Computed values

With PET-OMat-S (machine-learned potential), we obtain for hexagonal PtTe [P6_3/mmc] a ΔE_f of -0.22 eV atom⁻¹.
Calculations on TaMoN2 [P3m1] with SevenNet-l3i5 (machine-learned potential) yield a ΔE_f of -0.74 eV atom⁻¹.